Calculated properties

At the PBEsol level, Ge2TiTe4 (space group C2/m) shows a formation enthalpy of -0.26 eV atom⁻¹.

At the HSE06 level, K2MgZrSe3S (space group C2/m) (C2/m order with 44% unlike pairs) shows a formation enthalpy of -1.50 eV atom⁻¹.

According to r²SCAN, ordered SnPb3Se3Te0.5S0.5 (space group Imm2) has a formation enthalpy of -0.58 eV atom⁻¹.

According to PBEsol, MnFeB8 (space group P2/m) has a formation enthalpy of -0.28 eV atom⁻¹.

At the MS-B86bl level, TaV2C (space group Cmcm) (remark: doubtful: it includes the strain energy of another functional's geometry) shows a formation enthalpy of -0.40 eV atom⁻¹.

At the rev-vdW-DF2 level, ordered CuGaSe1.75Te0.25 (space group P3m1) shows a formation enthalpy of -0.16 eV atom⁻¹.

At the LDA level, a sheet of HfSnSSe3 (remark: doubtful: it includes the strain energy of another functional's geometry) shows a formation enthalpy of -0.79 eV atom⁻¹.

According to rMS-RPBEl, SrPbCu2As2 (space group P-3m1) has a formation enthalpy of -0.39 eV atom⁻¹.

According to HSE06, Hf2CN4 (space group P-3m1) has a formation enthalpy of -1.17 eV atom⁻¹.

According to SOGGA, ZrNi2Al5 (space group I4/mmm) has a formation enthalpy of -0.61 eV atom⁻¹.

According to BEEF-vdW, V6RuCo (space group Pm-3) has a formation enthalpy of -0.20 eV atom⁻¹.

According to HSE06, Ga3Al3As4Sb2 (space group P3m1) has a formation enthalpy of -0.40 eV atom⁻¹.

At the MACE-MPA-0+D3(BJ) (machine-learned potential) level, LaSc3Se6 (space group Imm2) shows a formation enthalpy of -1.70 eV atom⁻¹.

According to MACE-MPA-0 (machine-learned potential), Ca2RuAg3O6 (space group C2/m) has a formation enthalpy of -1.49 eV atom⁻¹.

According to LDA, Ag2Si3 (space group P6_3/mmc) (remark: doubtful: it includes the strain energy of another functional's geometry) has a formation enthalpy of 0.37 eV atom⁻¹.

At the r2SCAN-L level, Zr4CuAl (space group P4/mmm) (remark: doubtful: it includes the strain energy of another functional's geometry) shows a formation enthalpy of -0.20 eV atom⁻¹.

According to LDA, TiSnTaSe6 (space group P3m1) has a formation enthalpy of -0.73 eV atom⁻¹.

At the r²SCAN level, In8Ge3 (space group C2/m) (remark: doubtful: the k-mesh, or the interpolation on it, may be too coarse) shows a formation enthalpy of 0.17 eV atom⁻¹.

According to PBEsol, CuGaS2 (space group F-43m) has a formation enthalpy of -0.52 eV atom⁻¹.

At the optB88-vdW level, Au4Li3 (space group Immm) (remark: doubtful: it includes the strain energy of another functional's geometry) shows a formation enthalpy of -0.49 eV atom⁻¹.

At the r2SCAN+rVV10 level, HfTi2Pt (space group Ama2) shows a formation enthalpy of -0.63 eV atom⁻¹.

At the PET-OMat-S (machine-learned potential) level, CoPd3GeSi3 (space group Pm) shows a formation enthalpy of -0.48 eV atom⁻¹.

According to MACE-MPA-0 (machine-learned potential), KLiSe (space group P4/nmm) has a formation enthalpy of -1.23 eV atom⁻¹.

At the LDA level, Mn2NiGe (space group P4/mmm) shows a formation enthalpy of -0.07 eV atom⁻¹.

According to HSE06, Sn5C4O (space group R-3m) has a formation enthalpy of 0.93 eV atom⁻¹.

At the r²SCAN level, InSc3O6 (space group Cm) shows a formation enthalpy of -3.30 eV atom⁻¹.

At the optPBE-vdW level, CdSn4Se5 (space group I4/mmm) shows a formation enthalpy of -0.47 eV atom⁻¹.

At the PBEsol level, Li3PSe4 (space group I-42m) shows a formation enthalpy of -0.74 eV atom⁻¹.

At the rVV10 level, VS2H (space group R3m) shows a formation enthalpy of -0.68 eV atom⁻¹.

At the BEEF-vdW level, Mn2Ni2Al7 (space group C2/m) (remark: doubtful: the cells may be in different spin or electronic states, so their differences needn't come from the stated change) shows a formation enthalpy of -0.38 eV atom⁻¹.

According to HSE06, CaCdO2 (space group P4/nmm) (remark: doubtful: it includes the strain energy of another functional's geometry) has a formation enthalpy of -2.03 eV atom⁻¹.

At the PBEsol level, AlFe2Si (space group Fm-3m) shows a formation enthalpy of -0.56 eV atom⁻¹.